Within r2SCAN+rVV10, Ca₃Ga₉Pd₂(012) surface [Immm, #71] is found to have a work function of 3.68 eV.

The (11-20) surface of Lu2MgNi9 [R3m] was studied in r2SCAN meta-GGA, where its work function equals 4.10 eV.

sodium thallide(0001) surface [P6₃/mmc, #194] was studied in r2SCAN+rVV10, where its work function equals 2.26 eV.

S₂Sb₄Te(101̄1) surface [R3̄m, #166] was studied in optB88-vdW, where its work function equals 4.83 eV.

Within GGA-PBEsol, the (112) surface of tetragonal Mo5Si3 [I4/mcm] is found to have a work function of 4.28 eV.

The (001) surface of Ni7PdSi8 [P-1] (no spin) was studied in GGA-PBEsol, where its work function equals 4.83 eV.

The (11-2) surface of Pd8Ge2As [C2/m] was studied in r2SCAN meta-GGA, where its work function equals 4.80 eV.

Within r2SCAN meta-GGA, Mg₂Si₂Y(0001) surface [P3̄m1, #164] is found to have a work function of 3.61 eV.

Within r2SCAN meta-GGA, CaPd₄Sb₂(201) surface [P4₂/mnm, #136] is found to have a work function of 4.23 eV.

Ge₄Mn₄Sc₃(015) surface [Immm, #71] was studied in r2SCAN meta-GGA, where its work function equals 3.88 eV.

HfMoN₂(112) surface [Pnma, #62] was studied in r2SCAN meta-GGA, where its work function equals 4.14 eV.

Within r2SCAN meta-GGA, Al₂CaNi₃(201) surface [Cmmm, #65] (spin polarization neglected) is found to have a work function of 3.99 eV.

Within r2SCAN+rVV10, AuInMg(210) surface [F4̄3m, #216] is found to have a work function of 4.10 eV.

Mg₁₁NiY(010) surface [C2/m, #12] (spin polarization neglected) was studied in r2SCAN meta-GGA, where its work function equals 3.40 eV.

B₂LaRu₂(110) surface [Fddd, #70] was studied in r2SCAN meta-GGA, where its work function equals 4.16 eV.

Within r2SCAN meta-GGA, Al₁₃Cr₄Si₄(110) surface [F4̄3m, #216] is found to have a work function of 4.12 eV.

ErPd₃S₄(211) surface [Pm3̄n, #223] was studied in RPBE, where its work function equals 4.91 eV.

Within r2SCAN+rVV10, the (201) surface of Sc4SbTe4 [C2/m] is found to have a work function of 4.22 eV.

The (101) surface of MgNiAl4 [Pmma] (no spin) was studied in r2SCAN meta-GGA, where its work function equals 4.20 eV.

Within r2SCAN+rVV10, CaSi₂Zn₂(111) surface [C2/m, #12] is found to have a work function of 4.14 eV.

Within GGA-PBEsol, C₅HfZr₄(112) surface [I4/mmm, #139] is found to have a work function of 3.82 eV.

Within r2SCAN meta-GGA, Co₃SiTa₂(101̄2) surface [P6₃/mmc, #194] is found to have a work function of 4.12 eV.

OsTaZr(013) surface [Imma, #74] was studied in r2SCAN meta-GGA, where its work function equals 4.02 eV.

HfPtZn₂(110) surface [Cmcm, #63] was studied in r2SCAN meta-GGA, where its work function equals 3.78 eV.

MoO₃₂Pd₂₃Sr₈(100) surface [I4̄m2, #119] was studied in r2SCAN meta-GGA, where its work function equals 3.31 eV.

Cu₂Ge₂Mg(114) surface [I4/mmm, #139] was studied in r2SCAN meta-GGA, where its work function equals 4.52 eV.

The (11-20) surface of PdBi [P63/mmc] was studied in r2SCAN+rVV10, where its work function equals 4.44 eV.

Within GGA-PBEsol, the (120) surface of CaNbO3 [Pnma] is found to have a work function of 2.93 eV.

The (121) surface of Sc4GaTe3 [P2/c] was studied in r2SCAN meta-GGA, where its work function equals 3.64 eV.

AlCuGd(101̄0) surface [P6̄2m, #189] was studied in r2SCAN meta-GGA, where its work function equals 2.96 eV.

Within r2SCAN meta-GGA, AgAl₂La(101) surface [Cmcm, #63] is found to have a work function of 3.71 eV.

InPd₂Sr(101̄2) surface [P6₃/mmc, #194] was studied in r2SCAN meta-GGA, where its work function equals 3.47 eV.